At the PBEsol level, neutral S on the Sn site in cadmium tin sulfide CdSnS₂ (P4/mmm, no. 123) (32-atom cell, from the pure elements) (remark: doubtful: it includes the strain energy of another functional's geometry) shows a ΔEf of 2.04 eV.
At the PBEsol level, MnCu3O4 (Fmmm) shows a net spin moment of 0.43 μ_B/atom.
At the OFR2 level, a neutral Mg vacancy (site 1 of 3) in Mg2ZrPt3 (P-3m1) (36-atom cell) shows an electronic density of states near the Fermi level (within about 0.4 eV) of 0.502 states/eV per atom.
At the PBEsol level, SnWS₃Se (Imm2, no. 44) (remark: without LO-TO splitting) shows a maximum zone-center phonon frequency (no LO-TO splitting) of 394 cm⁻¹.
According to r²SCAN, Cd on the Cu site in copper trifluoride (CuF₃) (Im-3, no. 204) (1 in 8) has an electronic density of states near the Fermi level (within about 0.4 eV) of 0.320 states/eV per atom.
At the vdW-DF2 level, a (001) slab of magnesium orthogermanate (Mg₂GeO₄) (Fddd, no. 70) (5.4 Å film) shows an electron affinity (EA) of 4.24 eV.
At the PBEsol level, a neutral Sc vacancy in Sc2IrCo (Fm-3m) (32-atom cell) (remark: doubtful) shows a net spin magnetisation per cell of 0.000 Bohr magnetons.
According to PET-OMat-S (machine-learned potential), the copper chromium tin selenide CuCrSnSe₄ (Imma, no. 74) has a formation energy of -0.41 eV/atom.
According to PBEsol, intermetallic Ti₄Ir₃ (P6₃/m, no. 176) has an electronic density of states near the Fermi level (within about 0.4 eV) of 0.687 states/eV per atom, a Hill shear modulus of 71.71 GPa, a VRH-averaged elastic modulus E of 191.9 GPa, a c11 of 280.1 GPa, a c12 of 127.4 GPa and a c13 of 158.5 GPa.
At the r²SCAN level, a neutral Na monovacancy in sodium metagermanate (Na₂GeO₃) (Cm, no. 8) (36-atom cell) shows a largest atomic spin magnetic moment of 0.231 Bohr magnetons.
According to LDA, a neutral Cu interstitial in titanium copper gallium nitride Ti₄CuGaN₂ (P-6m2, no. 187) (32-atom cell, from the pure elements) (remark: doubtful: it includes the strain energy of another functional's geometry) has a ΔEf of -0.86 eV.
At the r²SCAN level, a neutral Cu monovacancy in copper bismuth oxide Cu₆BiO₈ (Fm-3m, no. 225) (30-atom cell) shows an electronic density of states near the Fermi level (within about 0.4 eV) of 0.520 states/eV per atom.
According to HSE06, a (001)-cut slab of lanthanum iridium germanide LaIrGe₂ (about 9 Å thick, with Cu for the outermost Ir) has a work function Φ of 3.91 eV.
At the PBEsol level, Cu₂CsCl₂I (P2₁/m, no. 11) shows a mean atomic volume of 27.7 Å³/atom.
At the r2SCAN+D3(BJ) level, Hf4ZrS2Se8 (P3m1) shows a lattice parameter along the a axis of 3.733 Å and a cell parameter along the c axis of 30.67 Å.
At the mBJ level, a neutral Se-on-S antisite (3-fold site) in Mg3Pb3S4Se2 (C2) (36-atom cell) shows a calculated max. energy gap near EF of 1.820 eV and a calculated occupied-unoccupied gap of 1.820 eV.
At the optB88-vdW level, CoB₂SnO₆ (R-3, no. 148) shows a largest atomic spin magnetic moment of 2.618 Bohr magnetons.
According to SCAN+rVV10, the titanium tungsten carbide Ti₂W₂C₃ (C2/m, no. 12) has a calculated bandgap of 0.00 eV.
According to PBEsol, Al₂PAs(100) surface (Pca2₁, no. 29) (6.8 Å film) has an ionization potential of 5.70 eV.
At the HSE06 level, vanadium on the Co site (6-fold site) in hafnium cobalt germanide Hf₄Co₇Ge₆ (Im-3m, no. 229) (14.3% V) (remark: doubtful: the average over energy may be far from the value at the Fermi level itself, and can even change the other way) shows an electronic density of states near the Fermi level (within about 0.4 eV) of 0.482 states/eV per atom.
According to vdW-DF3-opt1, intermetallic Pd₅Al₆(110) surface (C2/m, no. 12) (11.0 Å film) (remark: doubtful: it includes the strain energy of another functional's geometry) has a surface energy σ of 1.73 J/m2.
According to PBEsol, a (11-20) slab of rubidium manganese vanadium chloride RbMnVCl₆ (P312, no. 149) (6.3 Å film) has a calculated bandgap of 0.50 eV.
According to HSE06, the sodium thallium bromide NaTl₃Br₄ (Cmmm, no. 65) has a calculated max. energy gap near EF of 2.743 eV and a calculated occupied-unoccupied gap of 2.743 eV.
At the HISS level, a (010)-cut slab of barium magnesium tetrafluoride (BaMgF₄) (about 7 Å thick, with Cl for the outermost F) shows a calculated bandgap of 4.96 eV.